crystal, symmetry, system, functional, volume [Å3/atom]
tetragonal Ti4Cr, "I4/m, No. 87", -, HSE06 hybrid DFT, 16.1
rhombohedral ordered GeTe0.25Se0.75, "R3m, No. 160", -, GGA-PBEsol, 23.3
tetragonal Nb2Co, "I4/mcm, No. 140", under biaxial strain of -1.5% in the (110) plane, GGA-PBEsol, 14.9
rhombohedral MgPbF6, "R-3, No. 148", -, MACE-MPA-0 (machine-learned potential), 12.4
orthorhombic Fr2Cs6Te3Se, "Fmm2, No. 42", -, GGA-PBEsol, 54.8
rhombohedral magnesium germanium nitride, "R3m, No. 160", under uniaxial strain of +0.5% in the [0001] direction, r2SCAN meta-GGA, 12.0
cubic ordered Ge2.5Si0.5N4, "F-43m, No. 216", under biaxial strain of +1.5% in the (111) plane, r2SCAN meta-GGA, 9.9
CaPdLiZn, R3m, -, r²SCAN+SOC, 20.4
Mg3RhGa2, Immm, -1% uniaxial strain along [100], r2SCAN meta-GGA, 17.8
rhombohedral Na5H4F, "R-3m, No. 166", -, r2SCAN meta-GGA, 13.4
RuRh, P-6m2, -, r2SCAN meta-GGA, 13.6
trigonal AuCuCoSn, "P3m1, No. 156", 5 GPa, PET-OMat-S (machine-learned potential), 16.7